First-principles data

R-3 Pd20Te7(01-12) on R-3m NaInS2(10-14) by r2SCAN+rVV10 (remark: this method failed a lab check: work of separation) => work of separation 0.94 J/m²
P-3m1 ZrSe2(0001) on P42/mnm MgF2(110) by r2SCAN+rVV10 => work of separation 0.24 J/m², shortest distance across 2.96 Å, interface dipole 0.07 eV